Relaxed structures from a DFT study of the reaction Rh(MeCp)(chd)* → Rh(cyclo[CH2CHCHCHCHCH])(MeCp)* + H* on Rh(111) precovered with 7.6 O per nm²

They can include metastable forms and reference structures, such as a clean host or a free molecule. Learned potentials proposed many of the starting structures, and made any amorphous part.

A slab (O12Rh100), relaxed in rev-vdW-DF2 with the first 50 atoms held:
112
Lattice="13.4753 0 0 -6.7377 11.67 0 0 0 27.5" pbc="T T F"
Rh 0 1.556 6
Rh 2.695 1.556 6
Rh 5.39 1.556 6
Rh 8.085 1.556 6
Rh 10.78 1.556 6
Rh -1.347 3.89 6
Rh 1.348 3.89 6
Rh 4.043 3.89 6
Rh 6.738 3.89 6
Rh 9.433 3.89 6
Rh -2.695 6.224 6
Rh 0 6.224 6
Rh 2.695 6.224 6
Rh 5.39 6.224 6
Rh 8.085 6.224 6
Rh -4.043 8.558 6
Rh -1.347 8.558 6
Rh 1.348 8.558 6
Rh 4.043 8.558 6
Rh 6.738 8.558 6
Rh -5.39 10.892 6
Rh -2.695 10.892 6
Rh 0 10.892 6
Rh 2.695 10.892 6
Rh 5.39 10.892 6
Rh 1.348 0.778 8.2
Rh 4.043 0.778 8.2
Rh 6.738 0.778 8.2
Rh 9.433 0.778 8.2
Rh 12.128 0.778 8.2
Rh 0 3.112 8.2
Rh 2.695 3.112 8.2
Rh 5.39 3.112 8.2
Rh 8.085 3.112 8.2
Rh 10.78 3.112 8.2
Rh -1.347 5.446 8.2
Rh 1.348 5.446 8.2
Rh 4.043 5.446 8.2
Rh 6.738 5.446 8.2
Rh 9.433 5.446 8.2
Rh -2.695 7.78 8.2
Rh 0 7.78 8.2
Rh 2.695 7.78 8.2
Rh 5.39 7.78 8.2
Rh 8.085 7.78 8.2
Rh -4.043 10.114 8.2
Rh -1.347 10.114 8.2
Rh 1.348 10.114 8.2
Rh 4.043 10.114 8.2
Rh 6.738 10.114 8.2
Rh 2.697 0.009 10.337
Rh -0.012 4.669 10.338
Rh 8.084 4.682 10.344
Rh -2.695 9.338 10.327
Rh 5.395 9.329 10.325
Rh 8.077 0.013 10.357
Rh 1.343 2.346 10.367
Rh 4.03 2.341 10.38
Rh 6.737 2.326 10.355
Rh 9.438 2.349 10.364
Rh 12.117 2.32 10.382
Rh -2.697 4.67 10.394
Rh 2.682 4.664 10.368
Rh 5.393 4.663 10.372
Rh -4.048 7.017 10.379
Rh -1.346 6.984 10.37
Rh 1.356 7.012 10.379
Rh 4.042 6.999 10.396
Rh 6.733 7.002 10.376
Rh -0.01 9.329 10.352
Rh 2.7 9.344 10.367
Rh 8.072 9.332 10.434
Rh -6.728 11.669 10.405
Rh -1.349 11.665 10.379
Rh 4.045 11.66 10.371
Rh 5.334 1.517 12.521
Rh -1.306 8.531 12.541
Rh 10.781 1.52 12.573
Rh 2.711 1.628 12.607
Rh 4.052 3.842 12.592
Rh 6.718 3.838 12.553
Rh -1.398 3.861 12.574
Rh 5.408 6.175 12.637
Rh 0.016 6.259 12.56
Rh 8.095 6.255 12.648
Rh 1.358 8.576 12.554
Rh 4.039 8.586 12.582
Rh -2.636 10.913 12.602
Rh -0.067 10.883 12.596
Rh 2.664 10.883 12.649
Rh 5.402 10.861 12.558
Rh -0.07 1.537 12.665
Rh 8.044 1.541 12.684
Rh 1.322 3.917 12.709
Rh 9.441 3.882 12.671
Rh -2.607 6.193 12.659
Rh 2.713 6.269 12.683
Rh -4.003 8.588 12.678
Rh 6.737 8.554 12.708
Rh -5.355 10.911 12.673
O 1.401 0.856 13.839
O -2.555 7.798 13.849
O 9.504 0.785 13.86
O -0.133 3.137 13.868
O 7.975 3.139 13.857
O 4.069 5.349 13.867
O 9.469 5.451 13.861
O 1.272 5.555 13.875
O 6.746 6.958 13.9
O 5.298 9.41 13.871
O 1.228 10.06 13.851
O -3.939 10.18 13.866
